Calculated properties

crystal	space group	system	theory	remark	result
Al3CoRhRu	Amm2	-	PBEsol	-	mean density of states in a window of roughly ±0.4 eV centred on EF 0.343 states/eV per atom
YSc2AlN4	Cm	O substituting for N (next to 1 Al, 4 Sc and 1 Y), 1 in 16	r2SCAN	-	unit-cell edge length a 10.52 Å; length of lattice vector b 3.160 Å; cell parameter along the c axis 5.622 Å; mean dopant–neighbour distance over the 6 closest atoms 2.315 Å; change in cell volume per atom -0.662 %
ZnO	F-43m	Al substituting for Zn, 1 in 16	PET-OMat-S+D3(BJ) (machine-learned potential)	-	ΔE_sub -2.85 eV
AuSbTe2	R3m	-	PBE+D3(BJ)	doubtful: it includes the strain energy of another functional's geometry	E_f -0.04 eV per atom
AgTi2(110) slab	I4/mmm	16.1 Å slab	PBE	-	theoretical energy gap 0.00 eV
ordered Sn0.75Ge0.25O2	Pmmm	phosphorus dopant on an oxygen site (PO) (site 4 of 4), 1 in every 16 substituted	PBEsol	-	net μ_spin per cell 1.028 μB; max. atomic spin moment ms 0.319 μB
Mo2WNbS8	Pmm2	bismuth dopant on a sulfur site (BiS) (next to 1 Mo and 2 Nb), 1 in every 16 substituted	rev-vdW-DF2	-	ΔE_sub 2.33 eV
ordered Si0.5Sn0.25Ge0.25(110) slab	P4/mmm	10.9 Å slab	PBEsol	-	mean density of states in a window of roughly ±0.2 eV centred on EF 0.417 states/eV per atom
Al5Ta3	P4/mmm	neutral aluminum vacancy (VAl) (next to 8 Al and 4 Ta), Ta-rich environment, 32 atoms per supercell	optB88-vdW	doubtful: it includes the strain energy of another functional's geometry	formation energy 0.77 eV
SnGeS2	Pmc21	sheet, 2 layers	PBEsol	-	theoretical Eg (direct) 1.329 eV
TiW2	Cmmm	neutral W vacancy (site 3 of 3), 36-atom cell, W-rich	PET-OMat-S (machine-learned potential)	-	formation energy 3.06 eV
B2 CoFe	Pm-3m	(110) surface, 16.1 Å film	EAM (force field)	-	surface energy per unit area 1.75 J m⁻²
ordered In0.8Ga0.2P0.4Sb0.6	Cm	neutral interstitial hydrogen atom (H(i)), 30-atom host supercell	PBE	-	maximum host-atom displacement 0.830 Å
AlTa	P4/mmm	-	PBE	-	mean density of states in a window of roughly ±0.2 eV centred on EF 0.377 states/eV per atom; average Fermi velocity 6.101 10⁵ m/s
ScGdSi2(010) slab	Amm2	12.5 Å slab	PET-OMat-S (machine-learned potential)	-	surface energy per unit area 1.36 J m⁻²
Cu3Au(11-20) slab	R-3m	5.4 Å slab	PBEsol	doubtful: the k-mesh, or the interpolation on it, may be too coarse	electron work function 4.74 eV